SiO2 [P3221], Cr migration by the interstitial mechanism, α-quartz, charge +2, unpaired electrons: 4; r²SCAN; migration energy along [0 0 1] 0.45 eV; upper bound on the 3D migration barrier 1.40 eV
4H-SiC [#186], carbon-vacancy pair (C$_{\mathrm{Si}}$–V$_{\mathrm{Si}}$); HSE06 (remark: C_Si–v_Si(+1) can rearrange into a lower defect; C_Si–v_Si can rearrange into a lower defect); spin magnetic moment in the +1 charge state 1 μ_B